{"formula": "NbIr", "sg": "P21/m", "xc": "PBEsol", "DOS within ~0.2 eV of EF [states/eV per atom]": 0.697, "average Fermi velocity [10⁵ m/s]": 4.747}
{"formula": "Ir3 Sc4 (0001) surface", "sg": "R3̄m", "case": "7.3 Å film", "xc": "HSE06", "DOS within ~0.2 eV of EF [states/eV per atom]": 0.521}
{"formula": "Zr4Ta2C5", "sg": "C2/m", "case": "(010) surface, 9.7 Å film", "xc": "r2SCAN+D3(BJ)-ATM", "DOS within ~0.2 eV of EF [states/eV per atom]": 0.569}
{"formula": "Mo5 Nb1", "sg": "C2/m", "xc": "PBEsol", "DOS within ~0.2 eV of EF [states/eV per atom]": 0.531, "G_Hill [GPa]": 114.5, "VRH-averaged elastic modulus E [GPa]": 300.1, "Poisson's ratio from the Hill-averaged bulk and shear moduli": 0.310, "longitudinal wave velocity of the polycrystalline aggregate [km s⁻¹]": 6.412, "transverse acoustic velocity vT in polycrystalline form [km s⁻¹]": 3.361}
{"formula": "Ta3Ag2", "sg": "I4/mmm", "case": "(110) surface, 9.5 Å film", "xc": "r²SCAN", "DOS within ~0.2 eV of EF [states/eV per atom]": 0.592}
{"formula": "Mn1 Rh2 Sc1 (110) surface", "sg": "Fm3̄m", "case": "4.4 Å film", "xc": "PBEsol+SOC", "DOS within ~0.2 eV of EF [states/eV per atom]": 0.858, "largest single-site spin moment (m_max) [μB]": 3.510, "maximum magnitude of the site-projected orbital moment [μB]": 0.014}
{"formula": "Al2 Co5 Ti3 (110) surface", "sg": "P4/mmm", "case": "4.1 Å film", "xc": "r2SCAN+rVV10", "remark": "doubtful", "DOS within ~0.2 eV of EF [states/eV per atom]": 0.843, "spin polarization P close to the Fermi level [%]": -22.49, "largest single-site spin moment (m_max) [μB]": 1.221}
{"formula": "Hf1 Ni6 Si6 (101̄1) surface", "sg": "P6/mmm", "case": "3.7 Å film", "xc": "r²SCAN", "DOS within ~0.2 eV of EF [states/eV per atom]": 0.781}
{"formula": "Hf2 N3 Sc1", "sg": "P3̄m1", "xc": "r2SCAN-L", "DOS within ~0.2 eV of EF [states/eV per atom]": 0.254}
{"formula": "Ca1 Rh1 Si1 (100) surface", "sg": "P4/nmm", "case": "6.1 Å film", "xc": "rev-vdW-DF2", "remark": "doubtful", "DOS within ~0.2 eV of EF [states/eV per atom]": 0.670}
{"formula": "Ca1 F6 In1", "case": "(001) slab, about 13 Å thick", "xc": "r²SCAN", "DOS within ~0.2 eV of EF [states/eV per atom]": 2.052}
{"formula": "Ni4 Pd3 Pt1 (100) surface", "sg": "I4/mmm", "case": "3.8 Å film", "xc": "r2SCAN+rVV10", "DOS within ~0.2 eV of EF [states/eV per atom]": 0.882, "spin polarization P close to the Fermi level [%]": -63.82, "largest single-site spin moment (m_max) [μB]": 1.131}
{"formula": "Sc3GaO", "case": "(110) film, about 13 Å thick (on the ordered crystal's own axes), with Bi for the outermost Sc", "xc": "LDA", "DOS within ~0.2 eV of EF [states/eV per atom]": 0.458}
{"formula": "Ru2NiGeSi2", "sg": "P4/mmm", "case": "(110) surface, 6.3 Å film", "xc": "r²SCAN", "DOS within ~0.2 eV of EF [states/eV per atom]": 0.459}
{"formula": "Ti2 V2 W3", "sg": "R3̄m", "xc": "PBEsol", "DOS within ~0.2 eV of EF [states/eV per atom]": 1.386, "G_Hill [GPa]": 67.89, "VRH-averaged elastic modulus E [GPa]": 184.7, "elastic stiffness coefficient c11 [GPa]": 308.0, "elastic stiffness coefficient c12 [GPa]": 172.0, "elastic stiffness coefficient c13 [GPa]": 179.7}
{"formula": "Ga4AlN2As3", "sg": "R3m", "xc": "BEEF-vdW", "DOS within ~0.2 eV of EF [states/eV per atom]": 0.073}
{"formula": "Au1 V8 (110) surface", "sg": "I4/mmm", "case": "18.8 Å film", "xc": "HISS", "DOS within ~0.2 eV of EF [states/eV per atom]": 0.702}
{"formula": "Ti1 W2 (110) surface", "sg": "I4/mmm", "case": "11.1 Å film", "xc": "r2SCAN+SOC", "DOS within ~0.2 eV of EF [states/eV per atom]": 0.902}
{"formula": "Hf1 Nb1 Sn1 Ti1", "case": "(110) slab, about 12 Å thick, with In for the outermost Sn", "xc": "rev-vdW-DF2", "DOS within ~0.2 eV of EF [states/eV per atom]": 1.054}
{"formula": "PdSn", "sg": "Pnma", "case": "(110) surface, 9.9 Å film", "xc": "HSE06", "remark": "doubtful", "DOS within ~0.2 eV of EF [states/eV per atom]": 0.252}
{"formula": "ScAu8Ga2", "sg": "C2/m", "case": "(001) surface, 13.0 Å film", "xc": "r²SCAN", "DOS within ~0.2 eV of EF [states/eV per atom]": 0.326}
{"formula": "Au1 Ta4", "case": "(001) slab, about 11 Å thick ({110} on the underlying cubic axes), with Mo for the outermost Ta", "xc": "r²SCAN", "DOS within ~0.2 eV of EF [states/eV per atom]": 0.803}
{"formula": "Cu1 Gd1", "sg": "Pm3̄m", "xc": "HSEsol", "DOS within ~0.2 eV of EF [states/eV per atom]": 0.560, "spin polarization P close to the Fermi level [%]": 8.80, "largest single-site spin moment (m_max) [μB]": 7.144}
{"formula": "Cu3 Ni2 Pt1", "sg": "P3m1", "xc": "optPBE-vdW", "DOS within ~0.2 eV of EF [states/eV per atom]": 0.903, "spin polarization P close to the Fermi level [%]": -26.28, "largest single-site spin moment (m_max) [μB]": 0.384}
{"formula": "AuCu3-type YSn₃ (111) surface", "sg": "Pm3̄m", "case": "10.7 Å film", "xc": "PBEsol", "remark": "doubtful", "DOS within ~0.2 eV of EF [states/eV per atom]": 0.636}
{"formula": "Nb5Mo", "sg": "Cmmm", "case": "(010) surface, 20.5 Å film", "xc": "r²SCAN", "DOS within ~0.2 eV of EF [states/eV per atom]": 1.090}
{"formula": "Mo1 Pt5", "sg": "Cmmm", "xc": "mBEEF", "DOS within ~0.2 eV of EF [states/eV per atom]": 1.071}
{"formula": "Cu2 Ni1 Pd1 (112̄0) surface", "sg": "R3̄m", "case": "3.9 Å film", "xc": "AM05", "DOS within ~0.2 eV of EF [states/eV per atom]": 0.970, "spin polarization P close to the Fermi level [%]": -45.91, "largest single-site spin moment (m_max) [μB]": 0.657}
{"formula": "Ni1 Pt6 Zn2 (010) surface", "sg": "Fmmm", "case": "11.2 Å film", "xc": "HSE06", "DOS within ~0.2 eV of EF [states/eV per atom]": 0.357, "spin polarization P close to the Fermi level [%]": 2.93, "largest single-site spin moment (m_max) [μB]": 1.452}
{"formula": "Ag1 Cu1 Sc1 Y1 (110) surface", "sg": "P4mm", "case": "4.8 Å film", "xc": "PBEsol", "DOS within ~0.2 eV of EF [states/eV per atom]": 1.130}
{"formula": "Mg4 Pt5 Y1 (110) surface", "sg": "P4/mmm", "case": "9.4 Å film", "xc": "PBEsol", "DOS within ~0.2 eV of EF [states/eV per atom]": 0.249}
{"formula": "Sr3Cu4Al2", "sg": "C2/m", "case": "(110) surface, 12.0 Å film", "xc": "r²SCAN", "DOS within ~0.2 eV of EF [states/eV per atom]": 0.615}